HSE06 (relaxed in HSE06) run on H interstitial defect in a low-density amorphous InGaZnO4 network (5.53 g cm⁻³), 168-atom model no. 2, E_F = E_CBM, chemical potential from ½H2 (remark: a learned potential made the glass; the activation energy is too high, to judge by measurements) finished: E_f + E_m (lowest formation energy, long-range migration barrier), q = +1 = 0.39 eV
DFT-HSE06 run on wurtzite aluminum nitride, (Zr(Al)–C(N)) defect complex, global-minimum configuration found for each charge state (remark: not checked against measurements) finished: (0/-1) level relative to the valence band maximum = 5.47 eV, shift per unit pressure of the (0/-1) defect level measured from the valence band edge, E_T − E_V = 10 meV/GPa, pressure coefficient of the depth of the (0/-1) charge transition level below the conduction band edge = 34 meV/GPa
LAK on r²SCAN geometries run on InSb (F-43m) with C on 3.12% of the Sb sites (4.5×10²⁰ cm⁻³), periodic array of neutral dopants, at the undoped r2SCAN+rVV10 lattice, no spin-orbit coupling (remark: the same calculation in HSE06 missed its lab check) finished: theoretical E_g(charged) − E_g(neutral) for the undoped host with as many holes in jellium = -0.002 eV, blue shift of the absorption edge of the undoped host at the same hole concentration in jellium = 0.397 eV, hole optical mass in the jellium-doped pure host at equal carrier density = 0.381 m₀, unscreened Drude plasma frequency of the pure host with equivalent jellium-compensated hole doping = 1.28 eV
r²SCAN+rVV10//rev-vdW-DF2 run on reaction CH3C(CH3)O* + O* → CH3C(CH2)O* + OH* on the W(110) surface (remark: not checked against measurements) finished: reaction energy at infinite separation of the adsorbed species = 0.53 eV
harmonic transition-state theory on rev-vdW-DF2 run on reaction Al(N(CH3)2)3* → Al(N(CH3)2)2* + N(CH3)2* on Al-terminated RuAl(100) precovered with 22.3 Ru per nm², 1.61 nm² surface supercell (remark: this method missed its lab check on clean surfaces' barriers; the program warned about an electronic state; the search may have missed a lower arrangement of the layer; may be too fast, as any rise to the separated fragments isn't counted) finished: log₁₀ of the forward rate constant k_f (s⁻¹) at 200 °C = 5.7, log₁₀ of the forward rate constant k_f (s⁻¹) at 300 °C = 7.0, log₁₀ of the forward rate constant k_f (s⁻¹) at 400 °C = 7.9, log10 of the reaction probability per incident gas molecule at 300 °C = 0.0
ωB97M-V/SMD//B3LYP-D4 run on the aqueous cleavage of the Zr-N bond of ZrF3-NH2 (a cluster model of the oxidised surface of a nitride of Zr) by F⁻, 3 further explicit waters, etchant at 1 mol/L, a path on which the metal first binds the new group (remark: this method missed its lab check; the metal has fewer neighbors than in many solids, so may react far more easily than its film; the metal may hold too few waters; ωB97M-V's barriers on metals are below measured ones) finished: activation free energy at 25 °C (largest rise from the reactants or any earlier minimum) = 47.6 kJ/mol, log₁₀(k_TST/s⁻¹) per bond (25 °C, [etchant] = 1 M) = 4.4
HISS run on near-interfacial H_i defect in a heterostructure of a-Al2O3 on bixbyite In2O3(001), 0.9 Å into the bixbyite In2O3 from interface 1, bonded to 1 O at charge +1, bonded to 1 Al + 1 In at charge -1 (remark: one site in one model; a metastable level in HSE06; the same calculation in HSE06 missed its lab check) finished: thermodynamic charge transition level ε(0/-1) above the valence-band maximum of bixbyite In2O3 = 2.30 eV
DFT-PBEsol run on hydroxylated monoclinic HfO2(001), with 7.6 bridging OH per nm², band of the antisymmetric Hf-O stretch of O bonded to two Hf and Mo (mixed with the antisymmetric Mo-O stretch of O bonded to two Hf and Mo; the higher in wavenumber of 2 such; one mode per cell) at the reacting site after the step O-H* + O-MoO2Cl* → (O)2MoO2* + HCl (earlier: MoO2Cl2 binds at O-H and loses Cl as HCl), 1.1 nm² cell (remark: not checked against measurements; the product may have lower forms; rough, from few k-points) finished: IR band intensity per simulation cell (sum over both field directions parallel to the surface) = 240 km/mol